With MACE-MPA-0 (machine-learned potential), we obtain for the strontium niobium oxide Sr₂NbO₄ (space group I4/mmm, tetragonal) a lowest zone-centre optic mode frequency (negative when imaginary) of 62.19 cm^-1. With optPBE-vdW, we obtain for intermetallic PdNi₇ (112̄0) (space group R3̄m, rhombohedral) (6.3 Å thick) a work function of 4.79 eV. With r²SCAN+D3(BJ)-ATM+SOC, we obtain for a neutral La vacancy (13-fold site) in CaLa2Zn (space group P4mm) (32-atom cell) a density of states within about 0.4 eV of the Fermi energy of 1.092 states/eV per atom. Calculations on the lanthanum zinc rhodium germanide LaZnRhGe₂ (space group I4̄m2, tetragonal) with PBEsol yield a lowest zone-centre optic mode frequency (negative when imaginary) of 58.91 cm^-1.